{"formula": "pentamolybdenum trisilicide(100) surface", "sg": "I4/mcm", "case": "outer planes as cut: Mo2/Mo2Si2/Mo2/Si2 at depths of 0.0/0.7/1.5/2.4 Å, axes: 9.7 × 9.7 × 4.9 Å", "xc": "RPBE//rev-vdW-DF2", "remark": "not checked against measurements", "work function φ [eV]": 4.07}
{"formula": "monoclinic hafnium(IV) oxide", "case": "N substituting for O (N_O), 3-fold Hf-coordinated O site, mean distance 2.08 Å, total magnetic moment 0 μB for q = +3 and 1 μB for q = +2, metastable configuration for q = +3", "xc": "HSE06", "remark": "one charge is never the lowest (negative U); a lower electronic state was found; the host itself traps this carrier about as well", "transition level ε(+3/+2) measured from the VBM [eV]": 0.46, "transition level ε(+3/+2) measured down from the CBM [eV]": 5.26}
{"formula": "4H-SiC", "sg": "P63mc", "case": "W on Si's site, 4H polytype, quasi-cubic (k) Si site, charge +2, no free-carrier scattering, 1e20 defects/cm³, averaged over directions", "xc": "PBEsol (partly with r²SCAN force constants) + T-matrix and Boltzmann transport", "remark": "the same calculation in r2SCAN missed its lab check on dopants that give free carriers; from a small supercell, whose images affect the defect strongly", "κ_lat at 300 K with the defects modeled as pure mass disorder [W m-1 K-1]": 135}
{"formula": "clean tungsten (110) surface", "case": "reaction Mo(cht)(CO)3 → C10H7MoO3* + H* (by C-H scission; Mo(cht)(CO)3 = tricarbonyl(cycloheptatriene)molybdenum) at a full inhibitor layer of acetic acid (bound by AcOH → C2H3O2* + ½ H2; 7.4 per nm²), less one molecule per cell,, surface cell area 1.48 nm²", "xc": "r²SCAN+rVV10", "reacting C···H separation at the transition state [Å]": 1.72, "reacting H···W separation at the transition state [Å]": 3.38, "reacting C···W separation at the transition state [Å]": 3.76}
{"formula": "H-terminated Si(111) (one H per top-layer Si atom)", "case": "O atom (in C5H9O2; bonded to H and C; donating an H bond to O) of reacted acetylacetone (enol) (turned into C5H9O2 (with H from the slab, on Si)), surface coverage 0.87 nm⁻²", "xc": "r²SCAN+rVV10", "remark": "other products may be lower", "length of the O–H bond [Å]": 0.97, "length of the O–C bond [Å]": 1.36, "r(H···O) as hydrogen-bond donor [Å]": 1.82, "vertical distance above the highest heavy atom of the adsorbate-free surface [Å]": 3.3}
{"formula": "gas-phase dissociation FeCp(CO)⁺ → Fe(CO)⁺ + Cp", "xc": "ωB97M-V//ωB97X-D3(BJ)", "remark": "not checked against measurements; a ground state's spin is unsure", "dissociation energy at 0 K [eV]": 3.48}
{"formula": "orthorhombic Pbcn Hf0.5Zr0.5O2", "case": "-3% biaxial strain relative to the polar phase's (001) plane, lowest-energy orientation for this phase, one Hf16Zr16O64 SQS cell", "xc": "LDA", "remark": "not checked against measurements", "calculated band-gap energy [eV]": 4.56}
{"formula": "single Au atom on suspended single-layer 1H-TaS2 with one V_S in the top face", "xc": "rev-vdW-DF2", "remark": "not checked against measurements", "out-of-plane diffusion barrier across the sheet from the top side, from the landing site [eV]": 4.15, "permeation barrier through the sheet from the lower side, relative to the adsorption site where the atom lands [eV]": 4.15}
{"formula": "amorphous InZnO_x (In/Zn = 1/1)", "case": "O atom (bonded to 1 In and 2 Zn; 2.26 Å from the defect) at interstitial H (charge -1; as a hydroxyl; nearest metals In at 2.6 Å, In at 2.7 Å, In at 2.7 Å, Zn at 2.9 Å and Zn at 3.1 Å)", "xc": "r2SCAN", "remark": "not checked against measurements; a learned potential made the glass; metals trap two of the electrons, and in HSE06 such forms are almost never as stable as charge +1; includes a lasting rearrangement of the glass; without the cell's charged background, about 0.2 eV higher per unit of positive charge; with the core hole its sign may differ", "initial-state O 1s core-level binding energy shift relative to the O average in the defect-free film [eV]": -0.21, "defect-induced initial-state shift in the O 1s binding energy of the same atom [eV]": 0.69}
{"formula": "layered Ruddlesden-Popper perovskite Sr3Zr2O7", "case": "stress-free, space group Cmc21", "xc": "r²SCAN+rVV10", "remark": "not checked against measurements", "effective coordination number (ECN) of zirconium": 6, "greatest distance of any Zr atom from its ideal site [Å]": 0.07, "greatest distance of any O atom from its ideal site [Å]": 0.46}
{"formula": "MoHCl4(ads) → MoCl4(ads) + H(ads) on the Mo(110) surface", "xc": "rev-vdW-DF2", "remark": "this method missed its lab check; the saddle is mainly another motion than the bond's breaking", "activation energy from the adsorbed reactant [eV]": 0.39}
{"formula": "gaseous SiH(NCO)", "case": "name: hydrido(isocyanato)silicon", "xc": "PBE0-D3(BJ)//ωB97X-D3(BJ)", "remark": "not checked against measurements", "vertical ionisation energy (VIE) [eV]": 9.01, "adiabatic ionisation energy [eV]": 8.67, "VEA [eV]": 1.16, "adiabatic electron affinity EA_ad [eV]": 1.33, "VDE of the anion [eV]": 1.49}
{"formula": "amorphous InGaO_x (In/Ga = 1/2)", "case": "Ga atom (bonded to 5 O; 3.84 Å from the defect) at an O vacancy (charge 0; the missing O was bonded to 1 In and 2 Ga; nearest metals Ga at 1.6 Å, Ga at 1.7 Å, In at 2.2 Å, In at 3.3 Å and Ga at 3.5 Å)", "xc": "LAK on r²SCAN geometries", "remark": "such values missed their lab check; a learned potential made the glass", "⁷¹Ga quadrupolar coupling constant C_Q [MHz]": 18.4}
{"formula": "silicon (amorphous, hydrogenated, 10 at.% H, cell formula H12Si108)", "case": "one CH4 molecule, bottleneck of one cell, d(center–nearest atom) = 1 Å in the unperturbed host, guest–host d_min = 2.10 Å for H···Si", "xc": "transition-state theory on r²SCAN+rVV10", "remark": "not checked against measurements; a learned potential made the glass; bonds of the glass change; what the saddle joins is unconfirmed; the barrier is only a lower bound for its path; one of the path's saddles is unconfirmed, so the barrier may be too low; a lower path may be missing; uncertain by an order of magnitude or more; a real film may be far more permeable", "log10 of that cell's dilute-gas permeability in mol/(m s Pa) at 25 °C": -96.4, "log10 of that cell's dilute-gas permeability in mol/(m s Pa) at 200 °C": -66.5, "log10 of that cell's dilute-gas permeability in mol/(m s Pa) at 400 °C": -51.2}
{"formula": "wurtzite zinc monoxide", "case": "Ga–vacancy complex (Ga_Zn–V_Zn), charge state +1, S = 1, approximately Cs symmetry", "xc": "DD-PBE0 on HSE06 geometries", "total gallium spin population [electrons]": 0.00, "total oxygen spin population [electrons]": 1.96, "total zinc spin population [electrons]": 0.04}
{"formula": "elementary step cyclo[C(C(C)(CH3))CHCHC(CH2)CHCH]* + O* -> cyclo[C(C(C)(CH3))CHCC(CH2)CHCH]* + OH* on the Ru(0001) surface", "xc": "optB88-vdW//rev-vdW-DF2", "remark": "the same calculation in rev-vdW-DF2 missed its lab check", "activation barrier with respect to the separately adsorbed reactants [eV]": 1.90}
{"formula": "clean (100)-oriented TiN surface", "case": "Mo(C6H6)2 adsorbed on a full inhibitor layer of acetic acid (bound by AcOH → C2H3O2* + ½ H2; 5.6 per nm²), surface cell area 1.78 nm²", "xc": "r²SCAN+rVV10", "remark": "not checked against measurements; a structure isn't fully relaxed", "ΔE_ads for the molecularly adsorbed state (negative = stable) [eV]": -0.59}
{"formula": "Hf-alloyed SrTiO3 perovskite with 1 Hf on the Ti sublattice per 4 formula units", "case": "(001) film, +2% epitaxial strain, P1 structure, pseudocubic cell with a ≤ b", "xc": "LDA", "remark": "not checked against measurements; for one orientation of the dopants; the cell is polar, so this may be a frozen ferroelectric's response; omits the quantum motion that keeps real SrTiO3 non-polar; includes local shifts around the defects", "ionic polarization P_ion (nominal charges) [μC/cm2]": 20.4}
{"formula": "amorphous TiO2 surface with an OH density of 4.1 nm⁻²", "case": "reaction O-H* + hexyne → O-(hexyne·H)* (hexyne = 3-hexyne), surface cell area 1.46 nm²", "xc": "ωB97M-V//r²SCAN+rVV10", "remark": "not checked against measurements; one patch of a glass that a learned potential made", "ΔE, separated reactants → adsorbed products [eV]": -1.24}
{"formula": "3C-SiC (F-43m) with Sb on 3.7% of the C sites (1.8×10²¹ cm⁻³)", "case": "periodic array of neutral dopants, at the undoped r2SCAN lattice, no spin-orbit coupling", "xc": "TASK on r²SCAN geometries", "remark": "not checked against measurements", "free electrons per dopant": 1}
{"formula": "SiMe(OMe)3 adsorbed on α-cristobalite SiO2(101) with 4.9 single silanols per nm²", "case": "molecular adsorption, coverage 0.61 nm⁻²", "xc": "RPBE-D3//r²SCAN+rVV10", "remark": "the same calculation in r2SCAN+rVV10 missed its lab check", "E_ads (negative for stable adsorption) [eV]": -0.94}
{"formula": "tetragonal (P42/nmc) Hf0.5Zr0.5O2 with Al on 6.25% of the cation sites and compensating vacancies on 1.56% of the O sites", "case": "clamped to the polar phase's (001) plane at -1% biaxial strain, in its own lowest orientation, one quasi-random Hf15Zr15Al2O63 cell", "xc": "r²SCAN+rVV10", "mean BEC of Al [e]": 3.23, "mean BEC of Hf [e]": 5.21, "mean BEC of Zr [e]": 5.34, "mean BEC of O [e]": -2.61}
{"formula": "H3PO4-facilitated reaction of water with Si(SiH3)2(OH)-SiH3 (a silicon cluster model) that breaks the Si–Si bond in aqueous solution", "case": "3 more waters included explicitly, 1 mol dm⁻³ etchant, proceeds directly with no adduct", "xc": "LC-ωPBE-D3(BJ)/SMD//B3LYP-D4", "remark": "this method missed its lab check; a structure keeps a stray imaginary mode", "relative Gibbs energy of the pre-reactive complex (25 °C, separated reactants as zero) [kJ/mol]": 9.8}
{"formula": "gas-phase dissociative ionization e⁻ + AlMe(NEtMe) → AlMe + NEtMe⁺ (rearranged) + 2 e⁻", "xc": "CCSD(T)//ωB97X-D3(BJ)", "remark": "not checked against measurements", "thermodynamic threshold (T = 0 K) [eV]": 7.59}
{"formula": "sphalerite-structure GaN:(Li,Nb) with 12.5 at.% Li and 12.5 at.% Nb relative to all cations", "case": "zero pressure, one Ga36Li6Nb6N48 SQS", "xc": "LDA", "remark": "the same calculation in HSE06 missed its lab check", "calculated band-gap energy (counting any defect levels) [eV]": 0.75}
{"formula": "amorphous InGaZnO4 generated with a cooling rate of 270 K/ps", "case": "Ga atom (with a share of the trapped electrons; neighbours O at 1.87, 1.91 and 1.91 Å; nearest metal In at 2.88 Å; 1.59 Å from the defect) at an O vacancy (charge 0; the missing O was bonded to 2 In, 1 Ga and 1 Zn; nearest metals Ga at 1.6 Å, In at 1.9 Å, Zn at 2.0 Å, In at 2.3 Å and In at 3.6 Å)", "xc": "HSE06 on r²SCAN geometries", "remark": "such values missed their lab check; a learned potential made the glass", "⁷¹Ga quadrupolar coupling constant C_Q [MHz]": 14.5, "EFG tensor asymmetry": 0.58}
{"formula": "gas-phase ion-pair formation e⁻ + Ti(NH2)2(NMe2) → Ti(NH2)2⁺ + NMe2⁻ + e⁻", "xc": "r²SCAN-D4//ωB97X-D3(BJ)", "remark": "not checked against measurements", "thermodynamic threshold (T = 0 K) [eV]": 9.47}
{"formula": "Al(Me-amd)Cl* + Cl* formation from Al(Me-amd)Cl2* on the Al/Co-terminated (110) facet of CoAl", "case": "Me-amd: N,N'-dimethylacetamidinate", "xc": "optB88-vdW//rev-vdW-DF2", "remark": "the same calculation in rev-vdW-DF2 missed its lab check; close to its periodic image, so may depend on the cell's size", "activation energy from the adsorbed reactant [eV]": 0.23, "energy of the activated complex relative to the reactant in the gas phase [eV]": -1.78}
{"formula": "RhSi", "sg": "Pnma", "case": "free-standing 0.75 nm diameter [010] nanowire, 10 atoms per repeat, as Rh5Si5, 300 K, current along the wire", "xc": "r2SCAN", "remark": "not checked against measurements; magnetic here, unlike the bulk, perhaps spuriously; functionals differ widely on its moments; its moments gain little, and may vanish with more k-points", "conductance in the ballistic limit (Fermi energy shifted by -0.2 eV) [G₀]": 3.05, "conductance in the ballistic limit (Fermi energy shifted by -0.1 eV) [G₀]": 3.13, "conductance in the ballistic limit (Fermi energy shifted by +0.1 eV) [G₀]": 3.71, "conductance in the ballistic limit (Fermi energy shifted by +0.2 eV) [G₀]": 3.67}
{"formula": "2H-tungsten(IV) selenide", "case": "Co substituting for W (Co_W)", "xc": "r²SCAN+rVV10 with HSE06 band edges", "remark": "this method missed its lab check", "highest stable defect charge state [e]": 1, "lowest stable charge state q [e]": -2}
{"formula": "wurtzite AlN with Lu on 8.33% of the cation sites", "case": "(0001) film at +1% biaxial strain, one quasi-random Al44Lu4N48 cell, lowest unconstrained path found for polarization reversal in 48 formula units", "xc": "HSE06 on r²SCAN+rVV10 geometries", "remark": "not checked against measurements", "switching barrier Eb [meV per formula unit]": 73.5}
{"formula": "β-Ga2O3 (C2/m) with Mo on 1.67% of the Ga sites (6.3×10²⁰ cm⁻³)", "case": "periodic array of neutral dopants, site beside 6 O, at the undoped r2SCAN lattice, no spin-orbit coupling", "xc": "r2SCAN", "remark": "not checked against measurements", "calculated mean energy of the second-lowest majority-spin impurity band in the gap (above the valence band edge) [eV]": 2.64, "calculated bottom of the second-lowest majority-spin impurity band in the gap (above the valence band edge) [eV]": 2.60, "calculated top of the second-lowest majority-spin impurity band in the gap (above the valence band edge) [eV]": 2.68, "filling of the second-lowest majority-spin impurity band in the gap [%]": 100, "share on Mo of the second-lowest majority-spin impurity band in the gap [%]": 79, "weight of the second-lowest majority-spin in-gap impurity band on the atoms neighboring Mo [%]": 14}